B2 TlCl
functional: vdW-DF-cx
formation energy: -1.08 eV/atom
experiment: formation enthalpy -204.1 kJ/mol (298 K)

PrPt2 (#227)
functional: AM05
formation energy: -1.01 eV/atom